[r²SCAN] MoSSe, sheet, +4.8% biaxial strain in its plane: lowest Γ-point phonon frequency excluding acoustic modes (imaginary reported as negative) = 113.2 cm⁻¹
[WC] trigonal Al₃PAs₂ (P3m1, no. 156): lowest Γ-point phonon frequency excluding acoustic modes (imaginary reported as negative) = 65.11 cm⁻¹
[r²SCAN] orthorhombic BST50 (Amm2, no. 38): lowest Γ-point phonon frequency excluding acoustic modes (imaginary reported as negative) = -61.97 cm⁻¹
[PET-OMAD-S (machine-learned potential)] tetragonal AlGaSb₂ (P-4m2, no. 115), at 4 gigapascals: lowest Γ-point phonon frequency excluding acoustic modes (imaginary reported as negative) = 47.45 cm⁻¹